{"formula": "strontium hafnium sulfide (Sr2HfS4)", "sg": "Pbam, No. 55", "case": "uniaxial [010] strain of +0.5%", "xc": "MGGAC", "computed smallest direct gap [eV]": 2.193}
{"formula": "lanthanum scandium oxide (La4Sc2O9)", "sg": "P-3m1, No. 164", "xc": "HSE06+BSE", "refractive index at 589 nm with excitons": 2.213}
{"formula": "intermetallic AlIrZn2", "sg": "I-4m2, No. 119", "xc": "r²SCAN-L", "computed band gap [eV]": 0.0}
{"formula": "intermetallic LaAgGa2Al", "sg": "I-4m2, No. 119", "xc": "PBEsol", "energy of formation [eV/atom]": -0.6}
{"formula": "GaAlInB2N5", "sg": "Cm", "xc": "GW (G₀W₀@r²SCAN)", "computed smallest direct gap [eV]": 3.310}
{"formula": "NiFePt2Ca4N2", "sg": "I4/mmm, No. 139", "case": "+1.6% (001) biaxial strain", "xc": "EV93", "density of states within about 0.2 eV of the Fermi level [states/eV per atom]": 0.327, "spin polarisation near the Fermi level [%]": 15.61, "largest spin moment on one atom [μB]": 2.146}
{"formula": "scandium lead hafnium oxide (Sc2PbHfO6)", "sg": "R3, No. 146", "xc": "SevenNet-0 (machine-learned potential)", "volume [Å³/atom]": 13}
{"formula": "ilmenite-type NiMnO3", "case": "-1% (0001) biaxial strain", "xc": "PBEsol", "lowest optical phonon at the zone centre (negative if imaginary) [cm⁻¹]": 198.7}